DFT results

compound; symmetry; system; functional; calculated band gap [eV]
tetragonal ordered Mg₀.₅Hg₀.₅Se; No. 122; under uniaxial strain of -1% in the [001] direction; GLLB-SC; 1.8